First-principles data

1. N2OTiZn2 (Cmc21, no. 36): DFT-r2SCAN magnetic moment 0.0 Bohr magnetons per atom
2. Ca2CdP2 (Cmc21, no. 36): DFT-r2SCAN shear modulus 34 GPa, E-modulus 84 GPa
3. MnNi4Y (F-43m, no. 216): the RPA on formation and cohesion (on r2SCAN's orbitals) (remark: from α-Mn) ACFDT-RPA formation energy -0.338 eV atom⁻¹
4. B4Fe4Pr (P42/n, no. 86): DFT-r2SCAN (remark: 4f moments left out) magnetic moment 0.0 Bohr magnetons per atom
5. Ca2Li3N3Ni3 (P2/m, no. 10): DFT-r2SCAN (remark: the magnetic order is undecided) magnetic moment 0.0 Bohr magnetons per atom
6. KScP2O7 (potassium scandium diphosphate) (P21/c, no. 14): G0W0@r2SCAN computed direct–fundamental quasiparticle gap difference (G₀W₀, electron–hole interaction neglected) 0.09 eV
7. AuBa2In3 (Cm, no. 8): DFT-r2SCAN shear modulus 17 GPa, E-modulus 44 GPa
8. Li2MgN2Zn (I-42d, no. 122): DFT-HSE06 computed minimum vertical gap between the valence and conduction bands 2.77 eV
9. MnCoAl2 (P4/mmm), (102) surface: DFT-r2SCAN surface energy γ 1.9 J/m²
10. AlFe5Mn2 (I4/mmm, no. 139): PBEsol+DMFT at 600 K with a fixed double counting share of the density of states projected onto magnetic ions at the poorer gap edge in dynamical mean-field theory (0 if there is no gap or a wide band sets it) 0.00 %
11. CsCu2I3 (Cmcm, no. 63): r2SCAN+rVV10 magnetic moment 0.0 Bohr magnetons per atom
12. Br6Cs2TlY (Fm-3m, no. 225): DFT-HSE06 computed VBM–CBM gap 4.4 eV